PBE run on W2Ag [Fmmm, No. 69], under uniaxial strain of -1.5% in the [100] direction finished: density of electronic states g(E) within roughly 0.2 eV on either side of the Fermi level = 0.732 states/eV per atom, mean Fermi speed = 4.839 10⁵ m/s, energy relative to the unstrained structure = 2.294 meV/atom, uniaxial stress σ (positive in tension) = -2.689 GPa
PBE run on Pb3HgS4 [R-3m] finished: hole effective mass (harmonic mean over directions) = 0.610 m₀
r²SCAN run on Ir3Pt [Pm-3m, No. 221] finished: average volume per atom = 14.5 Å³ per atom
revPBE run on Nb3CN2 [Immm, No. 71] finished: theoretical energy gap = 0.00 eV
PBE run on AuCoSe2 [R3m] finished: C44 = -109.7 GPa
PBE run on B5NP2As2 [R3m, No. 160] finished: mass density = 4.024 g/cm^3, mean NN distance = 1.886 Å, unit-cell parameter a = 3.204 Å, unit-cell edge length c = 38.96 Å, average first-shell bond length around the B site = 1.955 Å
PBE run on SnGe13 [Cm, No. 8], biaxially strained by -2% in the (010) plane finished: energy relative to the unstrained structure = 8.554 meV/atom, mean in-plane normal stress in the tension-positive convention = -2.803 GPa
PET-MAD-S 1.6 (machine-learned potential) run on TiWTe8 [P422, No. 89] (remark: without LO-TO splitting) finished: highest Γ-point phonon frequency = 236 1/cm
HSE06 run on CuGaAsCl [I212121, No. 24] (remark: doubtful: the step to a band edge, which was taken from another method's bands, may not hold here) finished: theoretical smallest direct gap = 1.376 eV
vdW-DF run on Sr8Sb4OH2 [I4/mmm, No. 139] finished: electron band mass = 0.73 m₀
PET-MAD-S 1.6 (machine-learned potential) run on rutile tin dioxide [P42/mnm, No. 136], biaxially strained by +0.5% in the (001) plane finished: lowest optical-branch frequency at the BZ center (negative for an imaginary mode) = 114.5 1/cm
RPBE run on PdPt3Ni4Si8 [Pm, No. 6] finished: density of electronic states g(E) within roughly 0.4 eV on either side of the Fermi level = 0.283 states/eV per atom